Computed values

amorphous SiO2 with 4.1 OH per nm², reaction O-H* + MoCl5 → O-MoCl4* + HCl at a full inhibitor layer of acetic acid (bound by AcOH + OH* → C2H3O2* + H2O; 3.4 per nm²), 1.45 nm² cell, gas at 10 Pa / transition-state theory on rev-vdW-DF2//r2SCAN+rVV10 (remark: not checked against measurements; one patch of a glass that a learned potential made; the slab has a lower form; with estimated vibrations) / log k (base 10, k in s⁻¹) for the surface reaction from the adsorbed state at 400 °C: -5.1
beta-Si$_3$N$_4$ (0001) with 6.0 OH and 6.0 NH groups per nm², reaction BuSH → SBu* + H* (by S-H scission, opening one of the surface's Si-N bonds; BuSH = butanethiol), 10 Pa gas pressure, 1.50 nm² cell / transition-state theory on optB88-vdW//r2SCAN+rVV10 (remark: r2SCAN+rVV10 missed its lab check on sticking probabilities; a higher saddle may lie on the way; a lower path may exist; the slab has a lower form; with estimated vibrations) / log k (base 10, k in s⁻¹) for the surface reaction from the adsorbed state at 250 °C: -11.7
pristine Ru(0001), reaction Hf(MeCp)2Me(OMe) → C14H19HfO* + H* (by C-H scission; Hf(MeCp)2Me(OMe) = methoxo(methyl)bis(methylcyclopentadienyl)hafnium) at a full inhibitor layer of acetylacetone (enol) (bound by Hacac → C5H7O2* + ½ H2; 2.5 per nm²), 10 Pa gas pressure, 1.57 nm² cell / transition-state theory on rev-vdW-DF2//r2SCAN+rVV10 (remark: not checked against measurements; with estimated vibrations) / log k (base 10, k in s⁻¹) for the surface reaction from the adsorbed state at 250 °C: -4.7
amorphous Al2O3 with 7.2 OH per nm², reaction O-H* + Hf(NMe2)4 → O-Hf(NMe2)3* + HNMe2 (Hf(NMe2)4 = tetrakis(dimethylamido)hafnium) at a full inhibitor layer of butylphosphonic acid (bound by BuPO3H2 + OH* → PC4H10O3* + H2O; 5.4 per nm²), less one molecule per cell,, 1.11 nm² cell, gas at 10 Pa / transition-state theory on ωB97M-V//r2SCAN+rVV10 (remark: not checked against measurements; from a constrained structure, not a true saddle; one patch of a glass that a learned potential made; the reference layer relaxed to a lower form; the slab has a lower form; with estimated vibrations) / log k (base 10, k in s⁻¹) for the surface reaction from the adsorbed state at 250 °C: -41.8
OH-terminated amorphous HfO$_2$ (6.7 OH nm⁻²), reaction O-H* + HfI4 → O-HfI3* + HI at a full inhibitor layer of aniline (bound by aniline + OH* → C6H6N* + H2O; 4.2 per nm²), 10 Pa gas pressure, 1.19 nm² cell / transition-state theory on HSE06-D3(BJ)//r2SCAN+rVV10 (remark: not checked against measurements; a higher saddle may lie on the way; one patch of a glass that a learned potential made; with estimated vibrations) / log k (base 10, k in s⁻¹) for the surface reaction from the adsorbed state at 250 °C: -9.1